Task: estimate the DFT (PBEsol) result for monoclinic (P21/c) ZrO2 with Sc on 12.5% of the cation sites and compensating vacancies on 3.12% of the O sites (stress-free, one quasi-random Zr28Sc4O62 cell).
Answer: mean static permittivity (at fixed strain) 19.9, lowest principal static permittivity (at fixed strain) 17.0, middle principal static permittivity (at fixed strain) 20.8 and highest principal static permittivity (at fixed strain) 21.9

Q: What does HSE06 hybrid DFT give for monoclinic (P21/c) ZrO2 with Gd on 6.25% and Ti on 3.12% of cation sites and compensating vacancies on 1.56% of O sites (zero external stress, random alloy modelled by one Zr29Gd2TiO63 SQS)?
A: The mean static permittivity (at fixed strain) is 19.6, the lowest principal static permittivity (at fixed strain) is 17.1, the middle principal static permittivity (at fixed strain) is 20.0 and the highest principal static permittivity (at fixed strain) is 21.5.

Task: estimate the DFT (PBEsol) result for tetragonal (P42/nmc) ZrO2 with Y on 6.25% of the cation sites and compensating vacancies on 1.56% of the O sites, with the dopants filling adjacent cation planes in turn, normal to the polar phase's b axis (stress-free, Zr30Y2O63 cell) (remark: the same calculation in r2SCAN+rVV10 missed its lab check).
Answer: mean static permittivity (at fixed strain) 45.3, lowest principal static permittivity (at fixed strain) 22.3, middle principal static permittivity (at fixed strain) 56.0 and highest principal static permittivity (at fixed strain) 57.5

Q: What does HSE06 hybrid DFT give for P42/nmc tetragonal ZrO2 containing 3.12% gallium and 3.12% niobium on the metal sites (zero external stress, random alloy modelled by one Zr30GaNbO64 SQS) (remark: the same calculation in r2SCAN+rVV10 missed its lab check)?
A: The mean static permittivity (at fixed strain) is 55.4, the lowest principal static permittivity (at fixed strain) is 18.5, the middle principal static permittivity (at fixed strain) is 72.4 and the highest principal static permittivity (at fixed strain) is 75.4.

Q: What does r2SCAN meta-GGA give for monoclinic (P21/c) HfO2 with Al on 6.25% of the cation sites and compensating vacancies on 1.56% of the O sites (clamped to the polar phase's (111) plane at 0% biaxial strain, in its own lowest orientation, one quasi-random Hf30Al2O63 cell) (remark: not checked against measurements; the monoclinic phase is strongly distorted)?
A: The mean static permittivity (at fixed strain) is 25.3, the static permittivity normal to the film (at fixed strain, with its long axis at about 55° to the film's normal, its twofold axis at about 55° to the film's normal and the normal within its acute angle) is 21.1, the mean optical permittivity is 4.44, the lowest principal static permittivity (at fixed strain) is 15.8, the middle principal static permittivity (at fixed strain) is 23.7 and the highest principal static permittivity (at fixed strain) is 36.5.

Q: What does DFT (PBEsol) give for a (110) rs-MgO/rs-BeO SL (7 and 1 cation planes in turn, stress-free, space group Pm, pseudocubic axes a ≤ b, single domain at 0 K and fixed strain) (remark: not checked against measurements; r2SCAN+rVV10 misses the rise in permittivity seen in real (Be,Mg)O films)?
A: The mean static permittivity is 9.93, the static permittivity normal to the layers is 9.45, the static permittivity along a is 9.71, the static permittivity along b is 9.71 and the static permittivity along c is 10.4.

Task: estimate the DFT-LDA result for polar orthorhombic (Pca21) HfO2 with Ba on 3.12% of the cation sites and compensating vacancies on 1.56% of the O sites ((111) film at -1% biaxial strain, one quasi-random Hf31BaO63 cell) (remark: not checked against measurements).
Answer: mean static permittivity (at fixed strain) 20.8, static permittivity normal to the film (at fixed strain) 21.6, mean optical permittivity 5.15, static permittivity along the long axis a (at fixed strain) 18.9, static permittivity along b (at fixed strain) 22.0 and static permittivity along the polar axis c (at fixed strain) 21.6

Task: estimate the r2SCAN+rVV10 with PBEsol's Born charges and ε∞ result for (Y, W) co-doped rutile TiO2 with 2 Y and 1 W on Ti sites in 8 formula units (Imm2 symmetry, lowest in energy of the configurations tested, zero-stress cell, axes as in ideal rutile (a ≤ b), single domain at constant strain and 0 K) (remark: this method missed its lab check; the cell is polar, so this may be a frozen ferroelectric's response; undoped rutile TiO2 comes out much too soft).
Answer: mean static permittivity 45.3, static permittivity along a 48.9, static permittivity along b 48.9 and static permittivity along c 38.1